First-principles data

HSE06 predicts that Ni$_{3}$Pt$_{4}$Cu (space group P4/mmm) has a density of states within about 0.2 eV of the Fermi energy of 0.337 states/eV per atom, a near-E$_{F}$ spin polarization of -29.88 % and a maximum site-projected spin moment of 1.340 μB.
PBEsol gives V$_{2}$Cr$_{2}$Al$_{5}$ (space group Immm) (-1% biaxial strain in the (001) plane) a density of states within about 0.2 eV of the Fermi energy of 0.750 states/eV per atom, a near-E$_{F}$ spin polarization of -1.60 %, a maximum site-projected spin moment of 1.054 μB, an E$_{strain}$ of 2.597 meV/atom and an average in-plane stress (tensile positive) of -2.905 GPa.
SevenNet-l3i5 (machine-learned potential) gives TiIrO$_{4}$ (space group Pmmm) an ω$_{max}$(Γ) of the simulation cell of 716.8 cm⁻¹ and a relative energy vs. I41md ordering of -8.708 meV/atom.
HSEsol gives LuCr$_{2}$AlO$_{6}$ (space group R3) a bulk modulus B$_{0}$ of 228 GPa.